With LDA, we obtain for a parallel bilayer of Bi2Se3 midway between AbCaB CaBcA and AbCaB AbCaB stacking (sites lettered from the bottom, anions in capitals) (remark: not checked against measurements) an energy relative to AbCaB CaBcA stacking of 67.43 meV per unit cell and a vdW gap d_vdW (atomic plane to atomic plane) of 2.740 angstrom.